DFT results

wurtzite AlN, point defect Al(N), ground-state structure at each charge state q by HSE (remark: not checked against measurements) => lowest eigenvalue of the elastic dipole tensor in charge state 0 (positive for lattice expansion) 24.0 eV, middle principal value of the elastic dipole tensor Pij at q = 0 (positive = expands the crystal) 24.0 eV, P1 in the 0 charge state (elastic dipole principal values ordered P1 ≥ P2 ≥ P3, positive for dilatation of the crystal) 30.9 eV